Calculated properties

According to DFT (r2SCAN), the Σ3 (44-5)/(-2-27) ATGB with a [1-10] tilt axis in bcc-W has a largest interstitial site radius, taken to the nearest atomic centre rather than the atom's surface of 2.12 angstrom.